Crystal	Case	Functional	Remark	Result
thermal ALD of RuAl on Al-terminated RuAl(100) from Ru(C6H6)(chd), then Al(CH3)3	doses: 10 Pa for 2 s then 100 Pa for 10 s, with 5 s purges, chd: 1,3-cyclohexadiene	a mean-field microkinetic model on RPBE//rev-vdW-DF2 (worse than guessing on published processes)	this model missed its lab check; growth from the precursor alone may be false; the model has no sink for the precursor's carbon, so any that stays limits growth; no growth of RuAl; that may be false, as this functional puts deposition too far uphill; the co-reactant alone keeps depositing its own metal; not yet steady	net Al GPC at 400 °C 0.12 atoms/nm²; net Ru GPC at 400 °C 0.00 atoms/nm²
thermal atomic layer deposition of NiAl on the Al/Ni-terminated NiAl(110) surface with sequential pulses of cyclopentadienylnickel nitrosyl and AlH(CH₃)₂	doses: 10 Pa for 2 s then 100 Pa for 10 s, with 5 s purges	a mean-field microkinetic model on RPBE//rev-vdW-DF2 (worse than guessing on published processes)	this model missed its lab check; the model has no sink for the precursor's carbon, so any that stays limits growth; saturation is unsure, as dense layers rebuild the surface; no growth of NiAl, with solid C favoured; that may be false, as this functional puts deposition too far uphill	net Al GPC at 100 °C 0.00 atoms/nm²; net Ni GPC at 100 °C 0.00 atoms/nm²; net Al GPC at 200 °C 0.00 atoms/nm²; net Ni GPC at 200 °C 0.00 atoms/nm²
thermal ALD of TiAl on Al-terminated γ-TiAl(110) from TiCpCl3, then Al(N(CH3)2)3, then H2	doses: 10 Pa for 2 s then 100 Pa for 10 s then 100 Pa for 10 s, with 5 s purges	a mean-field microkinetic model on RPBE//rev-vdW-DF2 (worse than guessing on published processes)	this model missed its lab check; the model has no sink for the precursor's carbon, so any that stays limits growth; saturation is unsure, as dense layers rebuild the surface; no growth of TiAl, with solid TiC favoured; that may be false, as this functional puts deposition too far uphill; not yet steady	net Al GPC at 200 °C 0.00 atoms/nm²; net Ti GPC at 200 °C 0.00 atoms/nm²; net Al GPC at 400 °C 0.026 atoms/nm²; net Ti GPC at 400 °C 0.00 atoms/nm²
thermally activated (plasma-free) ALD of RhAl on RhAl(110) exposing both Al and Rh, half-cycles in the order RhCl₃, Al(C₂H₅)₃	doses: 10 Pa for 2 s then 100 Pa for 10 s, with 5 s purges	a mean-field microkinetic model on r2SCAN+rVV10//rev-vdW-DF2 (worse than guessing on published processes)	this model missed its lab check; growth from the precursor alone may be false; saturation is unsure, as dense layers rebuild the surface; self-limited growth, with solid C favoured	net Al GPC at 200 °C 4.2 atoms/nm²; net Rh GPC at 200 °C 4.2 atoms/nm²
thermal-mode ALD of Al₃Ta, step 1 TaF₅, step 2 AlH(CH₃)₂, on the Al-terminated Al₃Ta(110) growth surface	doses: 10 Pa for 2 s then 100 Pa for 10 s, with 5 s purges	a mean-field microkinetic model on rev-vdW-DF2 (worse than guessing on published processes)	this model missed its lab check; self-limited growth, off the film's composition, with solid TaC favoured	net Al GPC at 100 °C 0.040 atoms/nm²; net Ta GPC at 100 °C 3.8 atoms/nm²
thermal ALD of CuAl2 on Al-terminated θ-CuAl2(001) from Cu(hfac)(vtms), then Al(CH3)3	doses: 10 Pa for 2 s then 100 Pa for 10 s, with 5 s purges, hfac: hexafluoroacetylacetonate, vtms: vinyltrimethylsilane, SiC5H12	a mean-field microkinetic model on r2SCAN+rVV10//rev-vdW-DF2 (worse than guessing on published processes)	this model missed its lab check; the model has no sink for the precursor's carbon, so any that stays limits growth; saturation is unsure, as dense layers rebuild the surface; no growth of CuAl2, with solid C favoured; that may be false, as this functional puts deposition too far uphill; the co-reactant alone keeps depositing its own metal	net Al GPC at 300 °C 0.75 atoms/nm²; net Cu GPC at 300 °C 0.00 atoms/nm²
thermal ALD of Al3Ti on Al-terminated Al3Ti(110) from Ti(N(CH3)2)2Cl2, then AlI3, then H2	doses: 10 Pa for 2 s then 100 Pa for 10 s then 100 Pa for 10 s, with 5 s purges	a mean-field microkinetic model on RPBE//rev-vdW-DF2 (worse than guessing on published processes)	this model missed its lab check; growth from the precursor alone may be false; the model has no sink for the precursor's carbon, so any that stays limits growth; saturation is unsure, as dense layers rebuild the surface; no growth of Al3Ti; that may be false, as this functional puts deposition too far uphill	net Al GPC at 100 °C 0.00 atoms/nm²; net Ti GPC at 100 °C 0.00 atoms/nm²; net Al GPC at 200 °C -0.054 atoms/nm²; net Ti GPC at 200 °C -0.018 atoms/nm²
three-step thermal ALD of Al₃Sc on the Al/Sc-terminated (111) surface of Al₃Sc with Sc(acac)3, AlI₃ and H₂ pulsed in that order	doses: 10 Pa for 2 s then 100 Pa for 10 s then 100 Pa for 10 s, with 5 s purges, acac: acetylacetonate	a mean-field microkinetic model on optB88-vdW//rev-vdW-DF2 (worse than guessing on published processes)	this model missed its lab check; the model has no sink for the precursor's carbon, so any that stays limits growth; no growth of Al3Sc, with solid Sc2O3 favoured; that may be false, as this functional puts deposition too far uphill	net Al GPC at 100 °C 0.00 atoms/nm²; net Sc GPC at 100 °C 0.00 atoms/nm²